transition-state theory on RPBE//r2SCAN+rVV10 run on otherwise H-terminated Si(110), reaction Sb(CH3)3(g) → Sb(CH3)2* + CH3* (dissociative adsorption) at two bonded surface atoms (bare Si and bare Si), in-plane supercell area 1.25 nm² (remark: r2SCAN+rVV10 missed its lab check on barriers; its electronic state is in doubt) finished: log10 of the rate constant in s⁻¹ from the adsorbed state at 400 °C = 3.1, log10 of the rate constant in s⁻¹ from the adsorbed state at 600 °C = 5.8, log10 of the rate constant in s⁻¹ from the adsorbed state at 800 °C = 7.5
LAK on r2SCAN geometries run on amorphous phase of InGaZnO4 (3 K/ps quench), O atom (bonded to 2 In and 1 Zn at 1.88 to 2.05 Å), melt-quench model no. 4, without defects (remark: such values missed their lab check; a learned potential made the glass) finished: ¹⁷O C_Q = 4.70 MHz
B2GP-PLYP-D3(BJ)//ωB97X-D3(BJ) run on the gas-phase dissociative electron attachment e⁻ + Sn(OH)(dmap) → Sn(OH)⁻ + dmap, dmap: 1-dimethylamino-2-propoxo (remark: not checked against measurements) finished: 0 K thermochemical threshold energy = 3.59 eV
DD-RSH-CAM run on beta-Si3N4, Fe at an interstitial site (Fe_i) (remark: this charge state isn't settled) finished: minimum Fe–N interatomic distance in charge state +2 = 2.38 angstrom, minimum Fe–N interatomic distance in charge state +1 = 2.44 angstrom, minimum Fe–N interatomic distance in charge state 0 = 2.55 angstrom, minimum Fe–N interatomic distance in charge state -1 = 2.64 angstrom, minimum Fe–N interatomic distance in charge state -3 = 2.14 angstrom
r2SCAN+rVV10 run on polar Pca2₁ phase of Hf0.5Zr0.5O2 with 6.25 cat.% La and compensating vacancies on 1.56% of O sites, (111) film, equibiaxial strain +1%, one SQS realization, cell contents Hf15Zr15La2O63 finished: density (ρ) = 8.006 g/cc, effective frequency of the polar phonons = 284 cm-1
ωB97X-D3(BJ) run on the gas-phase protolysis MoOCl4 + CH3CH(CH3)OH → MoO(CH3CH(CH3)O)Cl3 + HCl finished: newly formed Mo–O bond distance in product 1 = 1.81 angstrom, BO_Mayer(Mo–O) of the new bond in product 1 = 1.14, Hirshfeld charge q(Mo) in the first product = 0.85 e, newly formed H–Cl bond distance in product 2 = 1.28 angstrom, BO_Mayer(H–Cl) of the new bond in product 2 = 0.99
optB88-vdW//rev-vdW-DF2 run on MoSi2(110) surface step SiH2Cl(a) → SiHCl(a) + H(a) (tetragonal phase, Mo/Si-terminated) (remark: the same calculation in rev-vdW-DF2 missed its lab check) finished: activation energy from the adsorbed reactant = 0.27 eV
PBE0-D3(BJ) run on the gas-phase reaction [MoCl5]2 → 2 MoCl5 (remark: not checked against measurements; a ground state's spin is unsure) finished: ΔH_298K of dissociation = 57.4 kJ/mol, reaction entropy at 298 K and 1 bar = 194 J/(mol K)